Calculated properties

With HSEsol, we obtain for gallium on the aluminum site (GaAl) (site 1 of 2) in monoclinic Al$_2$AsB$_4$N$_5$ in Cm, monoclinic (1 in 8) a calculated largest spacing between adjacent energy levels near the Fermi level of 0.547 eV and a calculated HOMO-LUMO gap of 0.547 eV.

With PBEsol+DMFT, we obtain for trigonal FeIr$_2$(11$\bar{2}$0) in P$\bar{3}$m1, trigonal (5.3 Å film) a calculated band gap of 0.00 eV.

With mBEEF, we obtain for a sheet of Y2GeCl2 in P-3m1 (1 layer) an EA of 4.16 eV.

With r²SCAN, we obtain for tetragonal RuTi$_3$ in P4/mmm, tetragonal a near-Fermi-level density of states (DOS, window half-width ≈ 0.2 eV) of 1.187 states/eV per atom and an average Fermi velocity of 2.856 10⁵ m/s.

With HSE, we obtain for Ga substituting for Zn in YSc2Pd4Zn in R-3m (1 in 4) a near-Fermi-level density of states (DOS, window half-width ≈ 0.4 eV) of 0.494 states/eV per atom.

With HSE, we obtain for MgPb3S2Se2 in Pmm2 a calculated largest spacing between adjacent energy levels near the Fermi level of 0.657 eV and a calculated HOMO-LUMO gap of 0.657 eV.

Calculations on copper on the molybdenum site (CuMo) in molybdenite (MoS$_2$) in P6$_3$/mmc, hexagonal (25% Cu) with r2SCAN+D3(BJ) (remark: doubtful) yield a net magnetic moment of the simulation cell (spin only) of 0.128 μB and a highest spin magnetic moment among all atomic sites of 0.037 μB.

Calculations on monoclinic Cd$_5$STe$_4$ in C2/m, monoclinic with r²SCAN yield a formation energy of -0.44 eV atom⁻¹.

Calculations on a neutral vacancy on the palladium sublattice (VPd) in tetragonal Ir$_2$PdSi$_2$ in P4/mbm, tetragonal (40-atom cell) with HSE yield a near-Fermi-level density of states (DOS, window half-width ≈ 0.4 eV) of 0.247 states/eV per atom.

With MS1, we obtain for a slab cut parallel to the (11$\bar{2}$0) plane of Ge$_2$MgSrZn$_2$ (about 9 Å thick (on the ordered crystal's own axes), with In for the outermost Zn) (remark: doubtful) a near-Fermi-level density of states (DOS, window half-width ≈ 0.2 eV) of 0.408 states/eV per atom.

With HISS, we obtain for monoclinic Bi$_7$PbRu$_4$ in Cm, monoclinic a near-Fermi-level density of states (DOS, window half-width ≈ 0.4 eV) of 0.283 states/eV per atom.

With r²SCAN, we obtain for tetragonal CoIn$_2$Sc$_3$(110) in P4/mmm, tetragonal (6.7 Å film) a vacuum work function of 3.97 eV.

Calculations on a neutral vacancy on the indium sublattice (VIn) (next to 4 P) in tetragonal AsGaIn$_4$P$_4$ in I$\bar{4}$m2, tetragonal (30-atom cell, from the pure elements) with DFT-LDA (remark: doubtful: it includes the strain energy of another functional's geometry) yield a formation energy E$_f$ of 4.51 eV.

With r²SCAN, we obtain for tetragonal Br$_2$Cr(001) in P4$_2$/mnm, tetragonal (3.7 Å film) a highest spin magnetic moment among all atomic sites of 3.570 μB.

With evGW0@r2SCAN, we obtain for tetragonal BaCaPb(001) in P4/nmm, tetragonal (8.4 Å film) a calculated direct band gap of 0.904 eV.

With HSE, we obtain for tetragonal Ga$_5$Mn$_2$Ti(100) in I4/mmm, tetragonal (3.8 Å film) a near-Fermi-level density of states (DOS, window half-width ≈ 0.2 eV) of 0.535 states/eV per atom, a spin polarisation near the Fermi level of -38.23 % and a highest spin magnetic moment among all atomic sites of 4.125 μB.